Er2S3 [Pnma] / r²SCAN / average on-site harmonic force constant for erbium 135 N/m / average on-site harmonic force constant for sulfur 121 N/m
PdRuZr2Sb2 [I-42d, no. 122], conduction-band electrons / HSE06 with spin–orbit coupling / thermoelectric power (TEP) at 600 K with doping of 1e+18 per cubic centimetre -606 uV/K / thermoelectric power (TEP) at 600 K with doping of 1e+19 per cubic centimetre -409 uV/K / thermoelectric power (TEP) at 600 K with doping of 1e+20 per cubic centimetre -219 uV/K / thermoelectric power (TEP) at 600 K with doping of 1e+21 per cubic centimetre -76 uV/K
anhydrous beryllium sulfate [I-4, no. 82] / r²SCAN (remark: signs depend on the cell's orientation) / SHG coefficient d14 0.66 pm/V / SHG coefficient d31 0.14 pm/V
Sn4CaTe5 [Immm, no. 71] / HSE06 with spin–orbit coupling / S (undoped, 300 K) 148 uV/K / S (undoped, 600 K) 83 uV/K / S (undoped, 900 K) 66 uV/K
ordered CaZr0.5Ti0.5GeO5 [P-1, no. 2] / r²SCAN / frequency of the highest polar LO mode 861 1/cm
HgLi3 [Fm-3m, no. 225] / r²SCAN / bulk resistivity at room temperature 21.0 micro-ohm cm
Zn2S2O7 [P-1, no. 2] / r²SCAN / root-mean-square displacement of Zn along one axis at 298 K 0.102 Å / root-mean-square displacement of S along one axis at 298 K 0.091 Å / root-mean-square displacement of O along one axis at 298 K 0.115 Å
Zr2N2Se [P6_3/mmc, no. 194], temp. 300 K / r²SCAN / κL 18 W/m-K / lattice thermal conductivity κ_pure of isotopically pure material 20 W/m-K / phonon thermal conductivity for a grain size of 100 nm 12 W/m-K / phononic thermal diffusivity 8.5 mm²/s / volumetric heat capacity at constant volume 2.16 MJ/(m³ K) / heat-capacity-weighted anharmonic linewidth-to-frequency ratio in percent 0.87